1. tetragonal CrW$_{2}$V$_{5}$ (I4/mmm, no. 139), (100) slab, thickness t = 8.5 Å: MACE-MPA-0 (machine-learned potential) surface energy 2.7 J/m2
2. LiMnIrO6 (P312), (11-20) surface, 7.5 Å film: r2SCAN+rVV10 (remark: doubtful: it includes the strain energy of another functional's geometry) surface energy 0.7 J/m2
3. Sc4Ga2O (I4/mmm), (100) surface, 10.4 Å film: PBEsol surface energy 1.5 J/m2
4. tetragonal Fe$_{2}$YBSi (I4mm, no. 107), (100) slab, thickness t = 3.7 Å: r2SCAN surface energy 1.9 J/m2
5. orthorhombic Mn$_{2}$CaNP (Cmcm, no. 63), (100) slab, thickness t = 5.3 Å: HSE06 (remark: doubtful: it includes the strain energy of another functional's geometry) surface energy 1.1 J/m2
6. hexagonal NbTa$_{2}$ZrN$_{4}$ (P$\bar{6}$m2, no. 187), (11$\bar{2}$0) slab, thickness t = 6.0 Å: r2SCAN surface energy 2.6 J/m2
7. UB12 (Fm-3m), (001) surface, 7.4 Å film: r2SCAN+rVV10 surface energy 4.4 J/m2
8. tetragonal RuNiCaGe$_{2}$ (I$\bar{4}$m2, no. 119), (100) slab, thickness t = 4.0 Å: MACE-MPA-0 (machine-learned potential) surface energy 1.3 J/m2